Al1 K1 Se2 (space group I4/mcm, No. 140), +2.4% biaxial strain in the (001) plane
functional: revTPSS
optical absorption threshold at 10 per micron: 4.018 eV
spectral reflectance at 589 nm: 16.69 %
optical constant n at 589 nm: 2.382
optical constant k at λ = 589 nm: 0.000
optical constant n at 193 nm: 2.016
optical constant k at λ = 193 nm: 2.042

Pb1 Te1 (space group P6$_{3}$/mmc, No. 194), -1% uniaxial strain along [0001]
functional: HSE
optical absorption threshold at 10 per micron: 1.913 eV
spectral reflectance at 589 nm: 51.90 %
optical constant n at 589 nm: 5.937
optical constant k at λ = 589 nm: 1.118
optical constant n at 193 nm: 0.826
optical constant k at λ = 193 nm: 2.216
observed: unstrained Pb1 Te1 (Fm-3m): refractive index = 5.5 (infrared, over 3.5-40 um)

C1 Cu1 N1 S1 (space group P6$_{3}$mc, No. 186)
functional: LAK
optical absorption threshold at 10 per micron: 3.342 eV
spectral reflectance at 589 nm: 16.22 %
optical constant n at 589 nm: 2.349
optical constant k at λ = 589 nm: 0.000
optical constant n at 193 nm: 1.671
optical constant k at λ = 193 nm: 0.613

O3 Pb1 Si1 (space group Pmmn, No. 59)
functional: r2SCAN+rVV10
optical absorption threshold at 10 per micron: 4.353 eV
spectral reflectance at 589 nm: 13.45 %
optical constant n at 589 nm: 2.158
optical constant k at λ = 589 nm: 0.000
optical constant n at 193 nm: 2.143
optical constant k at λ = 193 nm: 0.986
observed: O3 Pb1 Si1 (monoclinic): refractive index = 1.961 (at 589 nm, anisotropic crystal)

Al1 As1 P1 Y1 (space group Cm, No. 8), on the lattice of SbAlPAs
functional: HSE
optical absorption threshold at 10 per micron: 1.908 eV
spectral reflectance at 589 nm: 36.34 %
optical constant n at 589 nm: 3.878
optical constant k at λ = 589 nm: 0.756
optical constant n at 193 nm: 1.534
optical constant k at λ = 193 nm: 2.273

gurimite (Ba$_{3}$V$_{2}$O$_{8}$), +1% uniaxial strain along [1-100]
functional: HSE
optical absorption threshold at 10 per micron: 5.514 eV
spectral reflectance at 589 nm: 10.95 %
optical constant n at 589 nm: 1.989
optical constant k at λ = 589 nm: 0.000
optical constant n at 193 nm: 2.102
optical constant k at λ = 193 nm: 0.497

B3 N4 Sc1 (space group P$\bar{4}$3m, No. 215), P-42m order
functional: B3PW91
optical absorption threshold at 10 per micron: 5.322 eV
spectral reflectance at 589 nm: 16.21 %
optical constant n at 589 nm: 2.348
optical constant k at λ = 589 nm: 0.000
optical constant n at 193 nm: 3.350

Br6 Tl1 V1 (space group F$\bar{4}$3m, No. 216)
functional: evGW@r2SCAN
optical absorption threshold at 10 per micron: 3.208 eV
spectral reflectance at 589 nm: 18.24 %
optical constant n at 589 nm: 2.491
optical constant k at λ = 589 nm: 0.000
optical constant n at 193 nm: 1.599
optical constant k at λ = 193 nm: 0.283

Cl2 Hg1 O2 Pb2 (space group C2/m, No. 12), +2.4% biaxial strain in the (010) plane
functional: TASK
optical absorption threshold at 10 per micron: 4.290 eV
spectral reflectance at 589 nm: 12.34 %
optical constant n at 589 nm: 2.083
optical constant k at λ = 589 nm: 0.000
optical constant n at 193 nm: 2.350
optical constant k at λ = 193 nm: 1.036

Kr (space group Fm$\bar{3}$m, No. 225)
functional: HSE06+D3
optical absorption threshold at 10 per micron: 9.207 eV
spectral reflectance at 589 nm: 2.238 %
optical constant n at 589 nm: 1.352
optical constant k at λ = 589 nm: 0.000
optical constant n at 193 nm: 1.429
optical constant k at λ = 193 nm: 0.000
observed: Kr (solid, Fm-3m): refractive index = 1.367 (at 589 nm, 67 K)

NaCuIn2Se4 (space group C2)
functional: HSE
optical absorption threshold at 10 per micron: 2.465 eV
spectral reflectance at 589 nm: 22.52 %
optical constant n at 589 nm: 2.773
optical constant k at λ = 589 nm: 0.284
optical constant n at 193 nm: 2.289
optical constant k at λ = 193 nm: 1.403

C$_{6}$H$_{12}$N$_{2}$Te$_{4}$ (space group P$\bar{1}$, No. 2)
functional: HSE06+D3
optical absorption threshold at 10 per micron: 2.373 eV
spectral reflectance at 589 nm: 19.45 %
optical constant n at 589 nm: 2.519
optical constant k at λ = 589 nm: 0.355
optical constant n at 193 nm: 2.014
optical constant k at λ = 193 nm: 1.291

Lu2Pt2O7 (space group Fd-3m), -1.2% biaxial strain in the (111) plane
functional: GGA-PBEsol
optical absorption threshold at 10 per micron: 2.913 eV
spectral reflectance at 589 nm: 26.31 %
optical constant n at 589 nm: 3.106
optical constant k at λ = 589 nm: 0.052
optical constant n at 193 nm: 1.910
optical constant k at λ = 193 nm: 1.273

Br1 Cl1 Cs1 O8 Rb1 (space group R3m, No. 160)
functional: r²SCAN
optical absorption threshold at 10 per micron: 5.706 eV
spectral reflectance at 589 nm: 5.963 %
optical constant n at 589 nm: 1.646
optical constant k at λ = 589 nm: 0.000
optical constant n at 193 nm: 1.602
optical constant k at λ = 193 nm: 0.631

KBaP (space group F-43m)
functional: r²SCAN
optical absorption threshold at 10 per micron: 2.303 eV
spectral reflectance at 589 nm: 26.19 %
optical constant n at 589 nm: 3.072
optical constant k at λ = 589 nm: 0.259
optical constant k at λ = 193 nm: 1.042

Mo1 O12 W3 (space group I4mm, No. 107)
functional: evGW0@r2SCAN
optical absorption threshold at 10 per micron: 2.396 eV
spectral reflectance at 589 nm: 22.79 %
optical constant n at 589 nm: 2.827
optical constant n at 193 nm: 1.184
optical constant k at λ = 193 nm: 1.411

zinc-blende MgSe (space group F-43m), -3% biaxial strain in the (001) plane
functional: mBJ
optical absorption threshold at 10 per micron: 5.140 eV
spectral reflectance at 589 nm: 12.23 %
optical constant n at 589 nm: 2.076
optical constant k at λ = 589 nm: 0.000
optical constant n at 193 nm: 3.032
optical constant k at λ = 193 nm: 1.737
observed: unstrained MgSe (phase not stated): refractive index = 2.44 (at 589 nm)

Hf1 O3 (space group Cmcm, No. 63), +0.5% biaxial strain in the (010) plane
functional: MS0
optical absorption threshold at 10 per micron: 6.441 eV
spectral reflectance at 589 nm: 11.49 %
optical constant n at 589 nm: 2.026
optical constant k at λ = 589 nm: 0.000
optical constant n at 193 nm: 2.659
optical constant k at λ = 193 nm: 0.147

InSnO3 (space group P-31m), -2.4% biaxial strain in the (0001) plane
functional: mTASK
optical absorption threshold at 10 per micron: 3.879 eV
spectral reflectance at 589 nm: 9.759 %
optical constant n at 589 nm: 1.909
optical constant k at λ = 589 nm: 0.000
optical constant n at 193 nm: 1.896
optical constant k at λ = 193 nm: 0.602

K1 Nb1 O6 Sc2 (space group R3, No. 146)
functional: GGA-PBEsol
optical absorption threshold at 10 per micron: 3.798 eV
spectral reflectance at 589 nm: 15.99 %
optical constant n at 589 nm: 2.333
optical constant k at λ = 589 nm: 0.000
optical constant n at 193 nm: 2.016
optical constant k at λ = 193 nm: 1.253

As1 O6 Sb1 Sr1 (space group P$\bar{3}$1c, No. 163)
functional: HSE
optical absorption threshold at 10 per micron: 5.924 eV
spectral reflectance at 589 nm: 7.935 %
optical constant n at 589 nm: 1.784
optical constant k at λ = 589 nm: 0.000
optical constant n at 193 nm: 2.158
optical constant k at λ = 193 nm: 0.293

Hf1 Pt1 S3 Te1 (space group P3m1, No. 156), +1.5% uniaxial strain along [0001]
functional: TPSS
optical absorption threshold at 10 per micron: 1.322 eV
spectral reflectance at 589 nm: 36.91 %
optical constant n at 589 nm: 3.501
optical constant k at λ = 589 nm: 1.391
optical constant n at 193 nm: 1.917
optical constant k at λ = 193 nm: 2.036

BaCu2Se2 (space group Pnma), +3% biaxial strain in the (001) plane, other dimensions held
functional: r²SCAN
optical absorption threshold at 10 per micron: 2.063 eV
spectral reflectance at 589 nm: 30.36 %
optical constant n at 589 nm: 3.373
optical constant k at λ = 589 nm: 0.499
optical constant n at 193 nm: 2.063
optical constant k at λ = 193 nm: 1.998

Bi2LaAlO6 (space group R3)
functional: r2SCAN+rVV10
optical absorption threshold at 10 per micron: 3.520 eV
spectral reflectance at 589 nm: 17.66 %
optical constant n at 589 nm: 2.450
optical constant k at λ = 589 nm: 0.000
optical constant n at 193 nm: 2.074
optical constant k at λ = 193 nm: 1.424

C2 N2 O1 (space group Cmce, No. 64)
functional: PBEsol0
optical absorption threshold at 10 per micron: 8.555 eV
spectral reflectance at 589 nm: 4.175 %
optical constant n at 589 nm: 1.514
optical constant k at λ = 589 nm: 0.000
optical constant n at 193 nm: 1.683
optical constant k at λ = 193 nm: 0.000

Ag2 As1 S4 Sc1 (space group P2/m, No. 10)
functional: r²SCAN
optical absorption threshold at 10 per micron: 1.622 eV
spectral reflectance at 589 nm: 44.24 %
optical constant n at 589 nm: 4.245
optical constant k at λ = 589 nm: 1.716
optical constant n at 193 nm: 1.319
optical constant k at λ = 193 nm: 1.722

Sc2AlNbO7 (space group C2/m), C2/m order with 0% unlike pairs
functional: GGA-PBEsol
optical absorption threshold at 10 per micron: 4.154 eV
spectral reflectance at 589 nm: 13.55 %
optical constant n at 589 nm: 2.164
optical constant k at λ = 589 nm: 0.035
optical constant n at 193 nm: 2.310
optical constant k at λ = 193 nm: 1.059

ScHSSe (space group Cmc21), +1% biaxial strain in the (010) plane
functional: r2SCAN+D3(BJ)
optical absorption threshold at 10 per micron: 2.501 eV
spectral reflectance at 589 nm: 23.45 %
optical constant n at 589 nm: 2.869
optical constant k at λ = 589 nm: 0.152
optical constant n at 193 nm: 1.622
optical constant k at λ = 193 nm: 1.112

Al1 Cu1 Hg2 Te4 (space group Pmn2$_{1}$, No. 31), -3% uniaxial strain along [100]
functional: EV93
optical absorption threshold at 10 per micron: 1.744 eV
spectral reflectance at 589 nm: 38.42 %
optical constant n at 589 nm: 3.824
optical constant k at λ = 589 nm: 1.253
optical constant n at 193 nm: 1.484
optical constant k at λ = 193 nm: 2.113

MgAl$_{2}$O$_{4}$ spinel (space group Fd$\bar{3}$m, No. 227), -1.5% uniaxial strain along [111]
functional: GGA-PBEsol
remark: doubtful: the k-mesh, or the interpolation on it, may be too coarse
optical absorption threshold at 10 per micron: 5.907 eV

Cr1 O4 Sr1 (space group Pnma, No. 62)
functional: HSE
optical absorption threshold at 10 per micron: 4.150 eV
spectral reflectance at 589 nm: 13.31 %
optical constant n at 589 nm: 2.149
optical constant k at λ = 589 nm: 0.000
optical constant n at 193 nm: 2.335
optical constant k at λ = 193 nm: 1.171
observed: Cr1 O4 Sr1 (P21/c): refractive index = 2.01

RbAgSiCl6 (space group P312), at 4 GPa
functional: r²SCAN
optical absorption threshold at 10 per micron: 5.519 eV
spectral reflectance at 589 nm: 8.843 %
optical constant n at 589 nm: 1.847
optical constant k at λ = 589 nm: 0.000
optical constant n at 193 nm: 2.246
optical constant k at λ = 193 nm: 0.307